Compound; Symmetry; System; Functional; Remark; Result
the gas-phase ligand exchange SiCl2(CH3)2 + Al(CH3)3 → SiCl(CH3)3 + Al(CH3)2Cl; -; -; r2SCAN-D4//ωB97X-D3(BJ); not checked against measurements; enthalpy of reaction at 298 K -75.1 kJ/mol
unpassivated Al(111) surface; -; reaction N2H4 → NH2* + NH2* (dissociative adsorption), 1.10 nm² surface cell; transition-state theory on r2SCAN+rVV10; "this method missed its lab check on barriers; a structure isn't fully relaxed"; "log10 r (r in s⁻¹ per free site), from the gas phase at 1 Torr and 400 °C 4.8; log k (base 10, s⁻¹) referenced to the adsorbed state, T = 100 °C 6.7; log k (base 10, s⁻¹) referenced to the adsorbed state, T = 200 °C 7.9; log k (base 10, s⁻¹) referenced to the adsorbed state, T = 300 °C 8.7; log k (base 10, s⁻¹) referenced to the adsorbed state, T = 400 °C 9.3"
one F atom on free-standing graphene with a single C vacancy whose 3 rim atoms are replaced by N; -; -; HSE06-D3(BJ) on r2SCAN+rVV10 geometries; barely checked against measurements; "adsorption energy at the most favorable site (isolated-atom reference, positive if exothermic) 2.41 eV; adsorption energy referenced to ½ F₂, at the deepest site -1.65 eV; energy relative to an adatom on the pristine sheet, at its deepest site -1.17 eV"
one adsorbed Ta atom on an Hf(0001) substrate; -; -; transition-state theory on PBEsol; "the same calculation in r2SCAN+rVV10 missed its lab check on barriers; only a scale, as the barrier is under 3 kT"; "adatom hop rate per path along the easy diffusion direction at 100 °C 7e+10 s⁻¹; adatom hop rate per path along the easy diffusion direction at 250 °C 1.6e+11 s⁻¹; adatom hop rate per path along the easy diffusion direction at 400 °C 2.6e+11 s⁻¹"
the first intermediate in the aqueous cleavage of the Al-P bond of Al(OH)2(H2O)-PH2 (a cluster model of AlP) by HF; -; "3 further explicit waters, etchant at 1 mol/L, a path on which the metal first binds the new group; at this point: with the bond whole and a new group other than water on the metal"; ωB97M-V/SMD//B3LYP-D4; -; "bond order (Wiberg) of the Al–P linkage to the departing fragment 0.83; IAO-derived charge of the aluminum center 1.38 e; partial charge on the leaving phosphorus from intrinsic atomic orbital analysis -0.37 e; WBI(Al–F, new bond) 0.52"
adsorbate-free (11̄02) surface of alpha-phase Al₂O₃; -; "etch step *OH + *OH → *O + H2O(g) (H2O forming from OH and a neighbouring OH; once the site has reacted with 2 HBr), 1.22 nm² surface cell"; transition-state theory on RPBE//r2SCAN+rVV10; "not checked against measurements; the initial surface may have a lower form; the products lie above the transition state"; "log10 rate constant for passage through the transition state (s⁻¹, T = 25 °C) -6.5; log10 rate constant for passage through the transition state (s⁻¹, T = 250 °C) 2.1; log10 rate constant for passage through the transition state (s⁻¹, T = 600 °C) 6.7"
elementary step *HCHO → *CH₂ + *O on Ir(111) in the presence of 1.9 adsorbed MeCp per nm²; -; surface cell area 1.61 nm²; harmonic transition-state theory on optB88-vdW//rev-vdW-DF2; "the same calculation in rev-vdW-DF2 missed its lab check on clean surfaces' barriers; any barrier to entering the layer is left out"; log10 of the reactive sticking coefficient at 300 °C, neglecting site blocking by the layer -4.4
initially bare RuAl(110), after adsorbing 16.0 Cl per nm²; -; removal of one surface atom as RuCl4(g), 1.00 nm² cell; rev-vdW-DF2//r2SCAN+rVV10; "not checked against measurements; a rebuilt layer, which a real surface needn't reach; an upper bound; r2SCAN+rVV10's magnetism here may be an artefact"; removal energy at the easiest site found, with any ligands taken from the surface 6.14 eV
amorphous oxide of In and Zn in the atomic ratio 1:3; -; "In atom (bonded to 5 O; 3.58 Å from the defect) at interstitial H (charge +1; as a hydroxyl; nearest metals Zn at 2.3 Å, Zn at 2.4 Å, In at 2.7 Å, Zn at 2.9 Å and Zn at 3.2 Å)"; LAK on r2SCAN geometries; "such values missed their lab check, which had only other elements; a learned potential made the glass; includes a lasting rearrangement of the glass"; C_Q(¹¹⁵In) 62 MHz
CH₃N(CH₃)CH₂C(CH₂)O on a NiSi(010) surface terminated by both Ni and Si atoms (indexed with b < a < c); -; -; rev-vdW-DF2; -; longest intra-adsorbate C-N bond length 1.52 Å
oxygen vacancy close to the interface between amorphous SiO₂ and (010) β-Ga₂O₃; -; site 3.7 Å inside β-Ga₂O₃, measured from interface 1, coordinated by 3 Ga; hybrid DFT (HSE06); "one site in one model; a metastable level; this method missed its lab check; includes rebonding"; "vertical level above valence band of β-Ga2O3 (charge +1 to +2) 1.28 eV; structural relaxation energy after vertical charging, q = +1 to q = +2 2.06 eV; mass-weighted displacement ΔQ between charge states +2 and +1 11.4 amu^½ Å"
zinc-blende GaSb; F-43m; vacancy of Sb, net spin 0 μB at charge +1 and 1 μB at charge 0; HSE06 + one-dimensional multiphonon theory; "one charge is never the lowest (negative U); the carrier changes its orbital on the way; one vibration describes it poorly; other routes probably dominate; such values missed their lab check badly, and real capture can be far faster"; "direct MPE electron capture cross section at 300 K (initial charge +1) 4.1e-15 cm²; direct MPE electron capture cross section at 150 K (initial charge +1) 6e-15 cm²; direct MPE electron capture cross section at 450 K (initial charge +1) 2.9e-15 cm²; nonradiative electron capture coefficient at 300 K, direct multiphonon emission, for a center initially in charge state +1 2.5e-07 cm³/s; activation energy of the electron capture cross-section near 300 K, charge state +1 -0.02 eV"
amorphous oxide of In and Ga in the atomic ratio 1:2; -; "In atom (bonded to 5 O; 3.42 Å from the defect) at an O vacancy holding one H (charge -1; as H on metal; the missing O was bonded to 2 In and 1 Ga; nearest metals In at 1.6 Å, Ga at 1.8 Å, In at 2.5 Å, Ga at 3.1 Å and Ga at 3.3 Å)"; HSE06 on r2SCAN geometries; "such values missed their lab check, which had only other elements; a learned potential made the glass; metals trap two of the electrons, and in HSE06 such forms are almost never as stable as charge +1"; C_Q(¹¹⁵In) -236 MHz
B3 AlP; -; lithium interstitial, each chemical potential set to the energy per atom of the pure element; r2SCAN with HSE06 band edges; "a lower state may be missing; not checked against measurements"; "ΔH_f (E_F = E_VBM + E_g/2) -0.65 eV; favored charge state for the Fermi level at the gap center 1 e"
the aqueous reaction CH3C(O)OOH + SiF3(SiH2PH2) → CH3COOH + SiF3(OSiH2PH2); -; undissociated molecules at 1 mol/L in pure water, no explicit solvent; LC-ωPBE-D3(BJ)/SMD//B3LYP-D4; checked against only a few measurements; free energy of reaction ΔG_r (T = 25 °C) -530.4 kJ/mol
O/diamond(100), coverage 7.9 O nm⁻², adsorbed on the clean 2×1 reconstruction with symmetric dimers; -; 1.01 nm² surface cell; r2SCAN+rVV10; "a rebuilt layer, which a real surface needn't reach; r2SCAN+rVV10's magnetism here may be an artefact"; "initial mean Bader charge of surface C later bonded to 1 added O 0.00 e; post-modification mean Bader charge of surface C bound to 1 added O 0.64 e; starting mean length of the surviving C–C back bonds at surface C to which 1 added O will be bonded 1.518 Å; avg. C-C back bond length, modified surface, intact bonds, surface C with 1 added O 1.541 Å"
bare rutile TiO2(110); -; "Cl atom (in Cl3Si; bonded to Si, and to Ti of the surface; Cl-Si 2.18 Å, Cl-surface Ti 2.66 Å) of the adsorbed product of the step Si2Cl6 → SiCl3* + SiCl3* (SiCl3 = trichlorosilyl), coverage 0.87 per nm²"; r2SCAN ΔSCF on r2SCAN+rVV10 geometries; "not checked against measurements; the product may have lower forms"; "Cl 2p3/2 XPS chemical shift referenced to the Cl atom bonded to Si in the free Si₂Cl₆ molecule -1.74 eV; initial-state contribution to the chlorine 2p3/2 chemical shift from chlorine bonded to silicon in Si₂Cl₆ vapour -0.07 eV; core-hole screening part of the Cl 2p3/2 CLS relative to Cl bonded to Si in an isolated Si₂Cl₆ molecule -1.67 eV"
amorphous Si3N4 with 4.3 F and 4.3 NH per nm²; -; "C atom (bonded to H and 2 C; one of 3 alike) of intact adsorbed pyridine, coverage 0.86 per nm²"; HSE06 ΔSCF on r2SCAN+rVV10 geometries; "its lab check passed, but had no case like this; one small patch, and a learned potential made the glass; the surface is metastable, as it has a lower form; less sure, as electrons probably drifted into a level that the hole pulls down"; C 1s BE (vs. E_vac of the adsorbate-free surface, one-point calibration to experiment) 291.34 eV
PtAl2; Fm-3m; Cu on Pt's site, rich limits set by the pure elements or spontaneous vacancies, ignoring other compounds; RPBE on r2SCAN geometries; not checked against measurements; "defect formation energy of dissolved Cu, Pt-rich chemical potentials, bulk Cu reference 2.09 eV; defect formation energy of dissolved Cu, Al-rich chemical potentials, bulk Cu reference -0.55 eV"
wurtzite Al0.75Sc0.25N with Ca on 8.33% of the cation sites and Hf on 8.33% of the cation sites; -; stress-free, one quasi-random Al28Sc12Hf4Ca4N48 cell, uniform polarization reversal through the layered hexagonal structure; DFT-LDA; not checked against measurements; "ferroelectric switching barrier 41.6 meV per formula unit; E_reversed − E_initial (dopants fixed in place) 9.2 meV per formula unit; P_s along c (ΔP/2) 98.2 μC cm⁻²"
InF₃ (011̄2) surface; -; ligand transfer F* + Ga(CH3)3 → CH3* + GaF(CH3)2, which hands CH3 to a top In atom (originally bonded to 6 F), 1.17 nm² surface cell; ωB97M-V//r2SCAN+rVV10; "r2SCAN+rVV10 missed its lab check on barriers; a higher saddle may lie on the way; the barrier may be largely the molecule's release from another site; the saddle may be that of another motion"; "energy of the transition state relative to the isolated reactants -0.49 eV; reverse activation barrier relative to the adsorbed products 0.73 eV"
amorphous Ga-Zn oxide (Ga:Zn = 5:1); -; O atom (bonded to 2 Ga and 1 Zn at 1.81 to 2.00 Å) (the higher in coupling of 2 such), defect-free, quenched sample 8; HSE06 on r2SCAN geometries; "such values missed their lab check; a learned potential made the glass"; ¹⁷O QCC (C_Q) 6.32 MHz
wurtzite GaN; P6₃mc; beryllium on the gallium site adjacent to the beryllium interstitial, charge +1, Cs symmetry, local vibrational mode: the highest of 10, shared by the defect's Be and Be; DFT (r2SCAN); -; "wave number within the harmonic approximation 1063 cm-1; mode wavenumber in the harmonic approximation (one N 1.59 Å from the defect's Be labelled as ¹⁵N rather than ¹⁴N) 1057 cm-1"
a-In–Ga–Zn–O with cation ratio In:Ga:Zn = 10:1:1; -; In atom (bonded to 6 O at 2.10 to 2.32 Å), pristine structure from quench run 6; DFT (r2SCAN); "such values missed their lab check, which had only other elements; a learned potential made the glass"; "C_Q(¹¹⁵In) 211 MHz; η_Q 0.69"